Calculated properties

We ran DFT (PBEsol) on the (110) surface plane of WAlO4 in C2/m (4.8 Å thick layer) and found that its ionization energy is 5.03 eV.